DFT results

Calculations on orthorhombic Cu5Sb in #65 with DFT (r2SCAN) yield a reflectance (λ = 450 nm) of 51 %, a reflectance (λ = 550 nm) of 59 %, a reflectance (λ = 633 nm) of 60 % and a reflectance (λ = 650 nm) of 64 %.